DFT results

a-InGaZnO₄ obtained at a quenching rate of 3 K ps⁻¹, O atom (bonded to 1 In, 1 Ga and 2 Zn at 1.94 to 2.18 Å), defect-free, melt-quenched sample 4 by DFT-r2SCAN (remark: such values missed their lab check; a learned potential made the glass) => NQCC C_Q for ¹⁷O 3.34 MHz, asymmetry parameter η of the electric field gradient tensor 0.30
amorphous indium gallium oxide with an atomic In:Ga ratio of 1:1, O atom (bonded to 1 In and 3 Ga; 2.66 Å from the defect) at an O vacancy holding two H (charge 0; as two H on metals; the missing O was bonded to 1 In and 2 Ga; nearest metals Ga at 1.8 Å, In at 2.1 Å, Ga at 2.9 Å, Ga at 3.0 Å and Ga at 3.3 Å) by DFT-r2SCAN (remark: such values missed their lab check; a learned potential made the glass; includes a lasting rearrangement of the glass) => NQCC C_Q for ¹⁷O 2.77 MHz, asymmetry parameter η of the electric field gradient tensor 0.66
a-In–Ga–Zn–O with cation ratio In:Ga:Zn = 2:1:1, O atom (bonded to 1 In, 1 Ga and 1 Zn; 1.66 Å from the defect) at interstitial H (charge -1; as a hydroxyl; nearest metals In at 2.6 Å, In at 2.6 Å, Ga at 2.6 Å, In at 3.0 Å and In at 3.1 Å) by HSE06 on r2SCAN geometries (remark: such values missed their lab check; a learned potential made the glass; it may ionize in a larger cell; metals trap two of the electrons, and in HSE06 such forms are almost never as stable as charge +1; includes a lasting rearrangement of the glass) => NQCC C_Q for ¹⁷O 1.67 MHz
a-In–Ga–Zn–O with cation ratio In:Ga:Zn = 1:1:4, O atom (neighbours Ga at 1.81 Å (which has 3 O), Zn at 1.99 Å (5 O), In at 2.12 Å (5 O); 2.75 Å from the defect) at an O vacancy holding two H (charge 0; as two H on metals; the missing O was bonded to 1 Ga and 2 Zn; nearest metals Zn at 1.8 Å, Zn at 1.9 Å, Ga at 2.4 Å, Zn at 3.3 Å and Ga at 3.3 Å) by DFT-r2SCAN (remark: such values missed their lab check; a learned potential made the glass) => NQCC C_Q for ¹⁷O -3.15 MHz, asymmetry parameter η of the electric field gradient tensor 0.89
amorphous In-Ga-Zn oxide (In:Ga:Zn = 1:4:1), O atom (bonded to 2 Ga and 1 Zn; 2.92 Å from the defect) at an O vacancy (charge 0; the missing O was bonded to 1 In and 2 Ga; nearest metals Ga at 1.3 Å, Ga at 1.7 Å, In at 2.5 Å, Ga at 3.1 Å and Ga at 3.4 Å) by LAK on r2SCAN geometries (remark: such values missed their lab check; a learned potential made the glass; the sign means little, as η is near 1) => NQCC C_Q for ¹⁷O -4.25 MHz
amorphous In-Zn oxide (In:Zn = 1:3), O atom (bonded to 1 In and 3 Zn; 3.40 Å from the defect) at an O vacancy holding one H (charge -1; as H on metal; the missing O was bonded to 1 In and 3 Zn; nearest metals Zn at 1.5 Å, Zn at 1.7 Å, Zn at 1.8 Å, Zn at 2.6 Å and Zn at 2.9 Å) by DFT-r2SCAN (remark: such values missed their lab check; a learned potential made the glass; metals trap two of the electrons, and in HSE06 such forms are almost never as stable as charge +1) => NQCC C_Q for ¹⁷O -2.48 MHz, asymmetry parameter η of the electric field gradient tensor 0.55
a-In–Ga–Zn–O with cation ratio In:Ga:Zn = 3:1:1, O atom (bonded to 2 In and 1 Ga; 3.89 Å from the defect) at an O vacancy holding two H (charge 0; as two H on metals; the missing O was bonded to 1 In and 3 Zn; nearest metals Zn at 1.9 Å, Zn at 2.1 Å, In at 2.1 Å, Zn at 2.8 Å and Zn at 3.3 Å) by LAK on r2SCAN geometries (remark: such values missed their lab check; a learned potential made the glass) => NQCC C_Q for ¹⁷O -3.64 MHz
a-Ga₂O₃, O atom (bonded to 4 Ga at 1.89 to 2.24 Å), defect-free, melt-quenched sample 4 by DFT-r2SCAN (remark: such values missed their lab check; a learned potential made the glass) => NQCC C_Q for ¹⁷O 2.67 MHz, asymmetry parameter η of the electric field gradient tensor 0.40
amorphous In-Ga oxide (In:Ga = 1:2), O atom (bonded to 3 Ga; 3.96 Å from the defect) at interstitial H (charge +1; as a hydroxyl; nearest metals Ga at 2.4 Å, Ga at 2.5 Å, In at 2.6 Å, In at 2.9 Å and In at 3.1 Å) by LAK on r2SCAN geometries (remark: such values missed their lab check; a learned potential made the glass) => NQCC C_Q for ¹⁷O 6.01 MHz